Calculated properties

When tetragonal HgIn8 in I4/mmm, #139 is calculated with r²SCAN, the mean Bader basin volume (Hg) is 27.3 Å³ and the mean Bader basin volume (In) is 25.7 Å³.

When Y2Ni2Sn in P4/mbm is calculated with r²SCAN, the nearest neighbours (Ni–Ni) is 2.45 Å, the nearest neighbours (Y–Ni) is 2.82 Å and the nearest neighbours (Ni–Sn) is 2.93 Å.

We ran r2SCAN+U on Cs2LiCr3F12 in R-3m and found that its elastic constant (C11) is 114 GPa, its elastic constant (C12) is 37.8 GPa, its elastic constant (C13) is 21.2 GPa, its elastic constant (C33) is 78.4 GPa, its elastic constant (C44) is 19.2 GPa and its elastic constant (C14) is -4.6 GPa.

We ran r2SCAN+rVV10 on monoclinic osmium tetroxide in C2/c, #15 and found that its cohesive energy with spin-orbit coupling is 4.95 eV/atom.

We ran r2SCAN+rVV10 shifted to the HSE06 gap on TlPdAuCl6 in Cm and found that its refractive index at 589 nm (at 42° from a) is 1.58, its refractive index at 589 nm (along b) is 1.94 and its refractive index at 589 nm (at 44° from c) is 2.27.

We ran r²SCAN on rhombohedral CaPt9Y2 in R-3m, #166 and found that its nearest neighbours (Pt–Pt) is 2.65 Å, its nearest neighbours (Y–Pt) is 3.04 Å and its nearest neighbours (Ca–Pt) is 3.11 Å.

When trigonal Cl6KPu2 in P-31m, #162 is calculated with r2SCAN+U, the calculated least direct gap is 0.16 eV and the calculated band gap with spin-orbit coupling is 0.26 eV.

We ran r²SCAN on Ra3HgGe2O8 in P-3m1 and found that its electron mass (in the ab plane) is 0.34 m_e and its electron mass (along c) is 0.44 m_e.